Simulation summary

At the DFT-r2SCAN level, the (001) facet of Al8Ti (No. 139) (7.8-Å-thick slab) shows a surface energy per unit area of 1.3 J/m².
According to BLYP, neutral Vac_{V} in VScO4 (No. 13) (48-atom simulation cell, with respect to the elemental phases) (remark: doubtful: it includes the strain energy of another functional's geometry) has a formation enthalpy of 14.8 eV.
According to DFT-r2SCAN, Cd_{In} in InZn2Mg5 (No. 69) (site fraction 1/4) has an electronic density of states near the Fermi level (within about 0.4 eV) of 0.343 states/eV per atom.
According to HISS+SOC, the (101) surface of Ta2Ru (P4/mmm) (12.1 Å film) has an E_vac − E_F of 4.2 eV.
According to HISS, the (010) facet of CrZr2N3 (No. 71) (4.5-Å-thick slab) (remark: doubtful: it includes the strain energy of another functional's geometry) has a surface energy per unit area of 1.1 J/m².
According to DFT-PBEsol, neutral Pd_{Pt} in Cu3Pd4Pt (No. 51) (32-atom simulation cell, with respect to the elemental phases) has a formation enthalpy of 0.1 eV.
At the DFT-HSE06 level, neutral O_{i} in Al3PSb2 (No. 6) (supercell of 48 atoms) shows a calculated largest E_g near the Fermi energy of 1.491 eV and a calculated gap between the highest occupied and lowest unoccupied levels of 1.491 eV.
According to DFT-r2SCAN, neutral N_{i} in Al6NAsSb4 (No. 5) (supercell of 36 atoms) has a largest atomic shift in the host crystal of 0.930 Å.